Simulation summary

harmonic transition-state theory on r2SCAN+rVV10//rev-vdW-DF2 predicts that the reaction HfH(cyclo[CCHCHCHCH])Cp(NH)Cl* → Hf(cyclo[CCHCHCHCH])Cp(NH)Cl* + H* on Hf/N-terminated HfN(100) (remark: the same calculation in rev-vdW-DF2 missed its lab check on barriers; the saddle has no imaginary mode on a rigid slab) has a log10 of the forward rate constant in s⁻¹ (200 °C) of 2.0, a log10 of the forward rate constant in s⁻¹ (300 °C) of 3.8, a log10 of the forward rate constant in s⁻¹ (400 °C) of 5.1 and a log10 of the backward rate constant in s⁻¹ (300 °C, per site at unit coverages) of 9.7. ωB97M-V/SMD//B3LYP-D4 gives the aqueous cleavage of the Si-Si bond of Si(OH)3-SiH2CH3 (a cluster model of carbon-doped silicon) by HF (3 further explicit waters, etchant at 1 mol/L, associative path) (remark: this method missed its lab check) a Gibbs energy of the reactant complex relative to the separated reactants (25 °C) of 21.9 kJ/mol, a Gibbs energy of the first transition state relative to the separated reactants (Si-F forms, 25 °C) of 55.9 kJ/mol, a Gibbs energy of the intermediate relative to the separated reactants (adduct, 25 °C) of 53.0 kJ/mol, a Gibbs energy of the second transition state relative to the separated reactants (Si-Si breaks and 3 H transfers, 25 °C) of 102.5 kJ/mol and a Gibbs energy of the product complex relative to the separated reactants (25 °C) of -119.4 kJ/mol. HSE06 predicts that P on C's site next to vanadium (V, which isn't a vacancy) on Si's site in 4H-SiC (space group P63mc) (4H polytype, charge 0, spin 1, on the quasi-cubic site of C and the quasi-cubic site of Si, about C3v symmetry, nucleus: Si with 3 C at 1.86 to 1.88 Å and 1 P at 2.15 Å, 3.72 Å from the atom with the most spin, mean of 3 alike) has a net spin on the atom (in its Voronoi cell) of 0.011 electrons, a net s spin on the atom (in its PAW sphere) of 0.002 electrons and a net p spin on the atom (in its PAW sphere) of 0.005 electrons. LAK on r2SCAN geometries gives an In atom (bonded to 6 O; 3.43 Å from the defect) at interstitial H (charge -1; as H on metal; nearest metals In at 1.9 Å, Ga at 1.9 Å, Zn at 2.6 Å, Ga at 2.8 Å and Zn at 3.1 Å) in amorphous phase of In-Ga-Zn-O with 1:4:1 cation stoichiometry (remark: such values missed their lab check, which had only other elements; a learned potential made the glass; usually not the lowest form at this charge; includes a lasting rearrangement of the glass) a quadrupole coupling C_Q of ¹¹⁵In of 90 MHz.